At the r²SCAN on HSE06 geometries level, interstitial Mn in diamond-cubic Ge (Fd-3m) (at the measured lattice, charge +2, spin 5/2, about Td symmetry, nucleus: Ge with 4 Ge at 2.44 to 2.45 Å, 5.02 Å from the atom with the most spin, mean of 4 alike) (remark: the isotropic part lacks core polarization) shows an isotropic ⁷³Ge hyperfine constant of -1.37 MHz and a ⁷³Ge anisotropic hf coupling A_aniso (A∥ = A_iso + 2A_aniso) of -0.28 MHz.